DFT results

With PBEsol on HSE06 geometries, we obtain for a Mn-on-Si substitution (MnSi) in 4H-carborundum in P63mc (4H polytype, charge 0, spin 3/2, on the hexagonal site of Si, about C3v symmetry, nucleus: Mn with 4 C at 1.96 to 2.00 Å, part of the defect and with the most spin) (remark: may be spin-contaminated) a N↑ − N↓ in the atom's Voronoi cell of 2.745 electrons.